Computed values

With SevenNet-0 (machine-learned potential), we obtain for N substituting for O (2-fold site) in Al2H3P3O9 in P63/m (1 in 18) a ΔE_sub of 4.6 eV.
Calculations on a Li-for-Zn substitution in Cu3Mg2Zn in R-3m (1 in 4) with rev-vdW-DF2 (remark: doubtful: it includes the strain energy of another functional's geometry) yield a ΔE_sub of 0.3 eV.